Q: What does r2SCAN, with independent particles give for orthorhombic TiW₂Re (space group Immm)?
A: The imaginary refractive index k of the film at 193 nm is 3.33, the refractive index n of the film at 193 nm is 1.25 and the absorber thickness for OD = 3 at λ = 193 nm is 32 nm.

Q: What does r2SCAN+rVV10 give for tetragonal BeAu₂SiTe₄ (space group I4̄)?
A: The net magnetic moment μ is 0.00 Bohr magnetons per atom.